DFT results

| Compound | Case | Theory | Remark | Result |
|---|---|---|---|---|
| bare TiN(100) | surface Ti atom (bonded to 5 N, and to F of the adsorbate; 0.2 Å above the adsorbate-free surface's top heavy atom; one of 3 alike) beside reacted ClF3 (split into Cl (on Ti) and 3 × F (on Ti)), coverage 0.86 per nm² | PBEsol ΔSCF on r2SCAN+rVV10 geometries | its lab check passed, but had no case like this; other products may be lower | ΔEB(Ti 2p3/2) relative to the substrate line 0.88 eV |
| clean C54 TiSi2(001) surface | surface Ti atom (bonded to 4 Si, and to O of the adsorbate; 0.2 Å above the adsorbate-free surface's top heavy atom) beside reacted O3 (split into 3 × O (on Si and Ti)), coverage 0.64 per nm² | r2SCAN ΔSCF on r2SCAN+rVV10 geometries | its lab check passed, but had no case like this; the thin slab distorts; the surface is metastable, as it has a lower form; other products may be lower | ΔEB(Ti 2p3/2) relative to the substrate line 1.13 eV; initial-state Ti 2p3/2 chemical shift referenced to the substrate signal 1.31 eV; ΔBE_final(Ti 2p3/2) vs. substrate peak -0.18 eV |
| fluorinated (110) surface of rutile TiO2 with 5.2 terminal and 5.2 bridging F atoms per nm² | surface Ti atom (bonded to F and 5 O; 1.8 Å below the surface's top heavy atom; one of 6 alike) | PBEsol ΔSCF on r2SCAN+rVV10 geometries | its lab check passed, but had no case like this; one of several forms of this termination; the surface is metastable, as it has a lower form; less sure for a transition metal in a compound | ΔEB(Ti 2p3/2) relative to the substrate line 0.31 eV |